Computed values

1. zinc-blende gallium antimonide, inversion: 0.86, field: 1.5: Kwant tunneling current per unit area 133.2 kA/cm²